{"formula": "Cu4Ni3Hf2", "sg": "#12", "case": "point defect Zr_Hf, 1 in 8", "xc": "DFT (LDA)", "N(E) within ~0.4 eV of E_F [states/eV per atom]": 0.540}
{"formula": "Ni5AsTeSe", "sg": "Cmcm", "xc": "GAM", "N(E) within ~0.4 eV of E_F [states/eV per atom]": 0.729}
{"formula": "In2Cu9Sc", "sg": "#12", "case": "neutral point defect H_i, 36-atom cell", "xc": "DFT (r2SCAN)", "N(E) within ~0.4 eV of E_F [states/eV per atom]": 0.426}
{"formula": "Ti2AlC MAX phase", "sg": "P63/mmc", "case": "Nb substituting for Ti, 1 in 16", "xc": "hybrid DFT (HSE06)", "N(E) within ~0.4 eV of E_F [states/eV per atom]": 0.273}
{"formula": "ordered Ba0.5Sr0.5Ga3Al0.5In0.5", "sg": "#44", "xc": "DFT-PBEsol", "remark": "doubtful", "N(E) within ~0.4 eV of E_F [states/eV per atom]": 0.303}
{"formula": "AuCu5Zn2", "sg": "Pbam", "xc": "DFT (r2SCAN)", "N(E) within ~0.4 eV of E_F [states/eV per atom]": 0.277}
{"formula": "Al2LaBaGe2", "sg": "#164", "case": "point defect Ni_Al, 1 in 8", "xc": "DFT (LDA)", "N(E) within ~0.4 eV of E_F [states/eV per atom]": 0.500}
{"formula": "β-ZrSi", "xc": "r2SCAN+SOC", "N(E) within ~0.4 eV of E_F [states/eV per atom]": 0.318}